- SiO2(101) (α-cristobalite, 4.9 single silanols/nm²), band of the antisymmetric Hf-Cl stretch of Cl bonded to Hf (one mode per cell) at the reacting site after the step Ge-O-H* + HfCl4 → Ge-O-HfCl3* + HCl (earlier: GeCl4 binds at O-H and loses Cl as HCl, then H2O replaces the grafted group's Cl with OH, releasing HCl (three times)), computational cell 1.6 nm² in area: rev-vdW-DF2 (remark: the product may have lower forms) mean internuclear distance r of the bonds taking part in the stretch 2.434 Å
- HfO2 (hafnium dioxide) in No. 29, H_i-Y_Hf pair, charge -1, spin 1/2, about C1 symmetry, nucleus: O with 4 Hf at 2.12 to 2.25 Å and 1 H at 2.32 Å, 2.32 Å from the atom with the most spin: DD-PBE0 on HSE06 geometries (remark: this charge is never the stable one; the electron may be partly the host's own) isotropic hyperfine interaction with the oxygen-17 nucleus -18.8 MHz, ¹⁷O anisotropic hfi parameter (A∥ − a)/2 -7.27 MHz, ¹⁷O quadrupole coupling constant -1.38 MHz, Voronoi atomic spin population ρ 0.043 electrons